DFT results

Task: estimate the r2SCAN result for MnCu2Al3 [P4/mmm].
Answer: spectral reflectance R(λ) at 450 nm 61 %, spectral reflectance R(λ) at 550 nm 61 %, spectral reflectance R(λ) at 633 nm 61 % and spectral reflectance R(λ) at 650 nm 61 %

Task: estimate the r2SCAN result for ε-ZrH2 [I4/mmm].
Answer: spectral reflectance R(λ) at 450 nm 47 %, spectral reflectance R(λ) at 550 nm 52 %, spectral reflectance R(λ) at 633 nm 53 % and spectral reflectance R(λ) at 650 nm 53 %

Task: estimate the r2SCAN result for Ba2Ag5Al5 [Pmmm].
Answer: spectral reflectance R(λ) at 450 nm 58 %, spectral reflectance R(λ) at 550 nm 60 %, spectral reflectance R(λ) at 633 nm 60 % and spectral reflectance R(λ) at 650 nm 60 %

Task: estimate the r2SCAN+rVV10 result for Ba3Tl4Sb4 [Immm].
Answer: spectral reflectance R(λ) at 450 nm 50 %, spectral reflectance R(λ) at 550 nm 49 %, spectral reflectance R(λ) at 633 nm 52 % and spectral reflectance R(λ) at 650 nm 51 %

Task: estimate the r2SCAN result for Sc4SnAsSe2 [P2/m].
Answer: spectral reflectance R(λ) at 450 nm 37 %, spectral reflectance R(λ) at 550 nm 38 %, spectral reflectance R(λ) at 633 nm 41 % and spectral reflectance R(λ) at 650 nm 41 %

Q: What does r2SCAN give for Ba3Cu4As4 [C2/m]?
A: The spectral reflectance R(λ) at 450 nm is 37 %, the spectral reflectance R(λ) at 550 nm is 42 %, the spectral reflectance R(λ) at 633 nm is 43 % and the spectral reflectance R(λ) at 650 nm is 43 %.

Q: What does r2SCAN give for ErNi2Si2 [I4/mmm]?
A: The spectral reflectance R(λ) at 450 nm is 38 %, the spectral reflectance R(λ) at 550 nm is 41 %, the spectral reflectance R(λ) at 633 nm is 50 % and the spectral reflectance R(λ) at 650 nm is 52 %.

Q: What does r2SCAN give for TiCoCuGa [F-43m]?
A: The spectral reflectance R(λ) at 450 nm is 42 %, the spectral reflectance R(λ) at 550 nm is 44 %, the spectral reflectance R(λ) at 633 nm is 49 % and the spectral reflectance R(λ) at 650 nm is 51 %.

Q: What does r2SCAN give for MnIr2Zn [Fm-3m]?
A: The spectral reflectance R(λ) at 450 nm is 56 %, the spectral reflectance R(λ) at 550 nm is 55 %, the spectral reflectance R(λ) at 633 nm is 57 % and the spectral reflectance R(λ) at 650 nm is 58 %.

Q: What does r2SCAN give for LaIrPdGe2 [P4/nmm]?
A: The spectral reflectance R(λ) at 450 nm is 44 %, the spectral reflectance R(λ) at 550 nm is 46 %, the spectral reflectance R(λ) at 633 nm is 50 % and the spectral reflectance R(λ) at 650 nm is 51 %.

Q: What does r2SCAN give for Pd6AuTe [Fm-3m]?
A: The spectral reflectance R(λ) at 450 nm is 56 %, the spectral reflectance R(λ) at 550 nm is 59 %, the spectral reflectance R(λ) at 633 nm is 61 % and the spectral reflectance R(λ) at 650 nm is 61 %.

Q: What does r2SCAN give for AuZn7 [Fm-3m]?
A: The spectral reflectance R(λ) at 450 nm is 84 %, the spectral reflectance R(λ) at 550 nm is 89 %, the spectral reflectance R(λ) at 633 nm is 91 % and the spectral reflectance R(λ) at 650 nm is 91 %.

Task: estimate the r2SCAN result for LiTbCu2P2 [P-3m1].
Answer: spectral reflectance R(λ) at 450 nm 41 %, spectral reflectance R(λ) at 550 nm 41 %, spectral reflectance R(λ) at 633 nm 44 % and spectral reflectance R(λ) at 650 nm 44 %

Q: What does r2SCAN give for MgRh6Ge4 [P-6m2]?
A: The spectral reflectance R(λ) at 450 nm is 45 %, the spectral reflectance R(λ) at 550 nm is 50 %, the spectral reflectance R(λ) at 633 nm is 51 % and the spectral reflectance R(λ) at 650 nm is 52 %.

Task: estimate the r2SCAN result for Ca2NiZn3Ge4 [P-4m2].
Answer: spectral reflectance R(λ) at 450 nm 53 %, spectral reflectance R(λ) at 550 nm 48 %, spectral reflectance R(λ) at 633 nm 52 % and spectral reflectance R(λ) at 650 nm 54 %

Q: What does r2SCAN give for Mg2Pt3In [Cmmm]?
A: The spectral reflectance R(λ) at 450 nm is 53 %, the spectral reflectance R(λ) at 550 nm is 52 %, the spectral reflectance R(λ) at 633 nm is 60 % and the spectral reflectance R(λ) at 650 nm is 62 %.

Q: What does r2SCAN give for LaPdCuGa2 [P4/nmm]?
A: The spectral reflectance R(λ) at 450 nm is 50 %, the spectral reflectance R(λ) at 550 nm is 59 %, the spectral reflectance R(λ) at 633 nm is 65 % and the spectral reflectance R(λ) at 650 nm is 66 %.

Task: estimate the r2SCAN result for LaMg2Ag3 [P4/mmm].
Answer: spectral reflectance R(λ) at 450 nm 67 %, spectral reflectance R(λ) at 550 nm 71 %, spectral reflectance R(λ) at 633 nm 68 % and spectral reflectance R(λ) at 650 nm 69 %

Q: What does r2SCAN give for PdAu2Zn3 [P4/mmm]?
A: The spectral reflectance R(λ) at 450 nm is 48 %, the spectral reflectance R(λ) at 550 nm is 76 %, the spectral reflectance R(λ) at 633 nm is 91 % and the spectral reflectance R(λ) at 650 nm is 92 %.

Task: estimate the r2SCAN result for ScNb [P2_1/m].
Answer: spectral reflectance R(λ) at 450 nm 62 %, spectral reflectance R(λ) at 550 nm 61 %, spectral reflectance R(λ) at 633 nm 61 % and spectral reflectance R(λ) at 650 nm 61 %

Q: What does r2SCAN give for AgMn4S8 [F-43m]?
A: The spectral reflectance R(λ) at 450 nm is 37 %, the spectral reflectance R(λ) at 550 nm is 34 %, the spectral reflectance R(λ) at 633 nm is 37 % and the spectral reflectance R(λ) at 650 nm is 38 %.

Q: What does r2SCAN give for MgGa2 [P6/mmm]?
A: The spectral reflectance R(λ) at 450 nm is 83 %, the spectral reflectance R(λ) at 550 nm is 88 %, the spectral reflectance R(λ) at 633 nm is 89 % and the spectral reflectance R(λ) at 650 nm is 88 %.

Q: What does r2SCAN give for Mg4IrPt3 [P4/mmm]?
A: The spectral reflectance R(λ) at 450 nm is 60 %, the spectral reflectance R(λ) at 550 nm is 67 %, the spectral reflectance R(λ) at 633 nm is 71 % and the spectral reflectance R(λ) at 650 nm is 71 %.

Q: What does r2SCAN give for Nb5RuIr4 [P4/mmm]?
A: The spectral reflectance R(λ) at 450 nm is 62 %, the spectral reflectance R(λ) at 550 nm is 59 %, the spectral reflectance R(λ) at 633 nm is 53 % and the spectral reflectance R(λ) at 650 nm is 51 %.